Simulation summary

formula & space group & case & theory & result \\
\hline
Ni$_6$In$_5$Sn & #155 & - & AM05 & density of electronic states g(E) within roughly 0.4 eV on either side of the Fermi level 0.546 states/eV per atom \\
ordered PbS$_{0.2}$Se$_{0.2}$Te$_{0.6}$ & #160 & - & r²SCAN & formation energy from the elements -0.57 eV/atom \\
K4IBrCl2F4 & Amm2 & - & LDA & formation energy from the elements -2.36 eV/atom \\
AuIn2Sn & I-4m2 & - & LDA & density of electronic states g(E) within roughly 0.2 eV on either side of the Fermi level 0.409 states/eV per atom; mean carrier speed at the Fermi energy 12.14 10⁵ m/s \\
SrCuO$_2$ & #65 & - & r2SCAN+D3(BJ)-ATM & V/N 13.0 Å3/atom \\
LiYCl$_4$ & #12 & +1% uniaxial deformation along [010] & LDA & computed energy gap 3.61 eV \\
InSbSTe$_2$ & #12 & - & r2SCAN+D3(BJ) & m$_e$* 0.26 m_0 \\
AlZn & #141 & - & PET-OMAD-S (machine-learned potential) & formation energy from the elements 0.03 eV/atom \\